Simulation summary

1. amorphous 1:1:2 indium-gallium-zinc oxide, 36 Zn atoms, defect-free, quenched sample 7: HSE06 on r2SCAN geometries (remark: such values missed their lab check; a learned potential made the glass) mean absolute ⁶⁷Zn quadrupolar coupling constant C_Q over all sites 25.3 MHz, mean absolute ⁶⁷Zn quadrupolar coupling constant C_Q over the 33 sites coordinated by 4 O atoms 24.9 MHz
2. amorphous ternary oxide containing gallium and zinc in a mole ratio of 1 to 2, 48 Zn atoms, defect-free, quenched sample 5: HSE06 on r2SCAN geometries (remark: such values missed their lab check; a learned potential made the glass) mean absolute ⁶⁷Zn quadrupolar coupling constant C_Q over all sites 26.4 MHz, mean absolute ⁶⁷Zn quadrupolar coupling constant C_Q over the 3 sites coordinated by 3 O atoms 54.6 MHz, mean absolute ⁶⁷Zn quadrupolar coupling constant C_Q over the 43 sites coordinated by 4 O atoms 24.5 MHz
3. amorphous Ga-Zn oxide (Ga:Zn = 1:5), 60 Zn atoms, defect-free, quenched sample 6: HSE06 on r2SCAN geometries (remark: such values missed their lab check; a learned potential made the glass) mean absolute ⁶⁷Zn quadrupolar coupling constant C_Q over all sites 21.7 MHz, mean absolute ⁶⁷Zn quadrupolar coupling constant C_Q over the 55 sites coordinated by 4 O atoms 21.9 MHz, mean absolute ⁶⁷Zn quadrupolar coupling constant C_Q over the 5 sites coordinated by 5 O atoms 19.1 MHz